{"compound": "initially clean Mo(110) with 3.6 S atoms added per nm²", "system": "recoil ejection of S from the surface, kick along the outward normal to the S atom, which has 4 S-Mo bonds to the surface and is outermost, 0.84 nm² cell at 0 K, one trajectory after a recoil of 7.057 eV", "method": "r2SCAN molecular dynamics", "greatest force pulling the S back [eV/Å]": 4.23, "rise of the S at the greatest force [Å]": 0.80, "angle of its flight from the normal (as the S comes clear) [degrees]": 0, "kinetic energy of its lateral motion (as the S comes clear) [eV]": 0.00, "kinetic energy of the slab (as the S comes clear) [eV]": 0.13, "largest displacement in the slab (as the S comes clear) [Å]": 0.20}